DFT results

Formula & Case & Functional & Remark & S 2p3/2 CLS relative to S coordinated to 2 H in an isolated H$_{2}$S molecule, with the pre-adsorption surface work function added [eV] \\
\hline
clean W(110) surface & S atom (bonded to 4 W of the surface) of reacted H2S (split into S (on W) and 2 × H (on W)), adsorption density 0.88 nm⁻² & RPBE ΔSCF on r2SCAN+rVV10 geometries & not checked against measurements; other products may be lower & -3.58 \\